{"compound": "trigonal manganese zinc arsenide MnZn2As2", "space_group": "P-3m1", "method": "DFT-r2SCAN", "shear modulus [GPa]": 32, "Young's modulus [GPa]": 84}